We ran GGA-PBEsol on zinc blende Al0.75Sc0.25N with Zn on 8.33% of the cation sites and Hf on 8.33% of the cation sites (stress-free, one quasi-random Al28Sc12Hf4Zn4N48 cell) (remark: not checked against measurements) and found that its energy difference from the wurtzite phase, E − E_wurtzite is 95.0 meV per formula unit.
When layered hexagonal (held flat) Al0.67Sc0.33N with Ca on 2.08% of the cation sites and Ti on 2.08% of the cation sites (stress-free, one quasi-random Al30Sc16TiCaN48 cell) is calculated with LDA (remark: not checked against measurements), the energy difference from the wurtzite phase, E − E_wurtzite is 23.4 meV per formula unit.
When flat-constrained layered hexagonal GaN with 4.17% As substitution on the anion sublattice (stress-free, Ga48N46As2 cell) is calculated with HSE06 on r²SCAN+rVV10 geometries (remark: not checked against measurements), the energy difference from the wurtzite phase, E − E_wurtzite is 514.6 meV per formula unit.
We ran LDA on rock salt GaN with Be on 12.5% of the cation sites and Sn on 12.5% of the cation sites (stress-free, one quasi-random Ga36Be6Sn6N48 cell) (remark: the same calculation in r2SCAN+rVV10 missed its lab check) and found that its energy difference from the wurtzite phase, E − E_wurtzite is 743.0 meV per formula unit.
When layered hexagonal (held flat) AlN with Ca on 12.5% of the cation sites and Sn on 12.5% of the cation sites (stress-free, one quasi-random Al36Ca6Sn6N48 cell) is calculated with r²SCAN+rVV10 (remark: not checked against measurements), the energy difference from the wurtzite phase, E − E_wurtzite is 239.2 meV per formula unit.
We ran r²SCAN on Ca/Ti co-doped rocksalt Al0.75Sc0.25N with 8.33% Ca and 8.33% Ti on the cation sites (stress-free, one quasi-random Al28Sc12Ti4Ca4N48 cell) (remark: the same calculation in r2SCAN+rVV10 missed its lab check) and found that its energy difference from the wurtzite phase, E − E_wurtzite is 153.9 meV per formula unit.
When h-BN-like bulk ZnO (layers kept flat) with 4.17% of the cations replaced by Li and 2.08% of the O atoms removed for charge compensation (stress-free, one quasi-random Zn46Li2O47 cell) is calculated with r²SCAN+rVV10 (remark: not checked against measurements), the energy difference from the wurtzite phase, E − E_wurtzite is 86.3 meV per formula unit.
We ran LDA on Na/In co-doped rocksalt ZnO with 4.17% Na and 4.17% In on the cation sites (stress-free, one quasi-random Zn44Na2In2O48 cell) (remark: the same calculation in r2SCAN+rVV10 missed its lab check) and found that its energy difference from the wurtzite phase, E − E_wurtzite is 165.6 meV per formula unit.
We ran HSE06 on r²SCAN+rVV10 geometries on planar-constrained hexagonal h-Al0.75Sc0.25N with 2.08% of the cations replaced by Zn and 2.08% by Hf (stress-free, one quasi-random Al34Sc12HfZnN48 cell) (remark: not checked against measurements) and found that its energy difference from the wurtzite phase, E − E_wurtzite is 108.1 meV per formula unit.
We ran GGA-PBEsol on Ca+Nb co-substituted GaN in the zinc blende structure (cation site fractions: Ca 25%, Nb 12.5%) (stress-free, one quasi-random Ga30Ca12Nb6N48 cell) (remark: not checked against measurements) and found that its energy difference from the wurtzite phase, E − E_wurtzite is 37.4 meV per formula unit.
When Na/In co-doped rocksalt ZnO with 8.33% Na and 8.33% In on the cation sites (stress-free, one quasi-random Zn40Na4In4O48 cell) is calculated with LDA (remark: the same calculation in r2SCAN+rVV10 missed its lab check), the energy difference from the wurtzite phase, E − E_wurtzite is 100.1 meV per formula unit.
We ran r²SCAN on rock salt AlN with Mg on 18.8% of the cation sites and compensating vacancies on 6.25% of the N sites (stress-free, one quasi-random Al39Mg9N45 cell) (remark: the same calculation in r2SCAN+rVV10 missed its lab check) and found that its energy difference from the wurtzite phase, E − E_wurtzite is 173.0 meV per formula unit.
When planar-constrained hexagonal h-GaN with 16.7% of the cations replaced by Ca and 16.7% by Sn (stress-free, one quasi-random Ga32Ca8Sn8N48 cell) is calculated with HSE06 on r²SCAN+rVV10 geometries (remark: not checked against measurements), the energy difference from the wurtzite phase, E − E_wurtzite is 330.9 meV per formula unit.
We ran LDA on Li+Si co-substituted AlN in the zinc blende structure (cation site fractions: Li 12.5%, Si 25%) (stress-free, one quasi-random Al30Si12Li6N48 cell) (remark: not checked against measurements) and found that its energy difference from the wurtzite phase, E − E_wurtzite is 75.9 meV per formula unit.
When rock salt GaN with Zn on 25% of the cation sites and Mo on 8.33% of the cation sites (stress-free, one quasi-random Ga32Zn12Mo4N48 cell) is calculated with HSE06 on r²SCAN+rVV10 geometries (remark: the same calculation in r2SCAN+rVV10 missed its lab check; an electronic state is unsure; a structure has almost no gap, so the k-mesh may be too coarse), the energy difference from the wurtzite phase, E − E_wurtzite is 677.0 meV per formula unit.
We ran HSE06 on r²SCAN+rVV10 geometries on Zr-doped layered hexagonal ZnO with charge-compensating cation vacancies (Zr on 2.08%, vacancies on 2.08% of cation sites), layers held flat (stress-free, one quasi-random Zn46ZrO48 cell) (remark: not checked against measurements) and found that its energy difference from the wurtzite phase, E − E_wurtzite is 101.7 meV per formula unit.
We ran r²SCAN+rVV10 on rock salt ZnO with Co on 16.7% of the cation sites (stress-free, one quasi-random Zn40Co8O48 cell) (remark: this method missed its lab check; a structure has almost no gap, so the k-mesh may be too coarse) and found that its energy difference from the wurtzite phase, E − E_wurtzite is 124.0 meV per formula unit.
When Na+Ga co-substituted ZnO in the zinc blende structure (cation site fractions: Na 8.33%, Ga 8.33%) (stress-free, one quasi-random Zn40Na4Ga4O48 cell) is calculated with GGA-PBEsol (remark: not checked against measurements), the energy difference from the wurtzite phase, E − E_wurtzite is 1.0 meV per formula unit.
When Sr+Si co-substituted AlN in the zinc blende structure (cation site fractions: Sr 4.17%, Si 4.17%) (stress-free, one quasi-random Al44Sr2Si2N48 cell) is calculated with r²SCAN+rVV10 (remark: not checked against measurements), the energy difference from the wurtzite phase, E − E_wurtzite is 66.6 meV per formula unit.
We ran LDA on flat-constrained layered hexagonal AlN with 2.08% P substitution on the anion sublattice (stress-free, Al48PN47 cell) (remark: not checked against measurements) and found that its energy difference from the wurtzite phase, E − E_wurtzite is 207.5 meV per formula unit.
We ran GGA-PBEsol on Ga+Gd co-substituted AlN in the zinc blende structure (cation site fractions: Ga 12.5%, Gd 12.5%) (stress-free, one quasi-random Al36Ga6Gd6N48 cell) (remark: not checked against measurements) and found that its energy difference from the wurtzite phase, E − E_wurtzite is 39.1 meV per formula unit.
When calcium-doped cubic rocksalt GaN (18.8% of cation sites) with a compensating nitrogen deficiency of 6.25% of the N sites (stress-free, one quasi-random Ga39Ca9N45 cell) is calculated with LDA (remark: the same calculation in r2SCAN+rVV10 missed its lab check), the energy difference from the wurtzite phase, E − E_wurtzite is 399.6 meV per formula unit.
We ran r²SCAN+rVV10 on Ga/La co-doped rocksalt AlN with 4.17% Ga and 4.17% La on the cation sites (stress-free, one quasi-random Al44Ga2La2N48 cell) (remark: this method missed its lab check) and found that its energy difference from the wurtzite phase, E − E_wurtzite is 440.5 meV per formula unit.
When Li+P co-substituted GaN in the zinc blende structure (cation site fractions: Li 4.17%, P 4.17%) (stress-free, one quasi-random Ga44Li2P2N48 cell) is calculated with r²SCAN (remark: not checked against measurements), the energy difference from the wurtzite phase, E − E_wurtzite is 38.4 meV per formula unit.
We ran HSE06 on r²SCAN+rVV10 geometries on Nd-doped layered hexagonal AlN (4.17% of cation sites, layers held flat) (stress-free, one quasi-random Al46Nd2N48 cell) (remark: not checked against measurements) and found that its energy difference from the wurtzite phase, E − E_wurtzite is 247.6 meV per formula unit.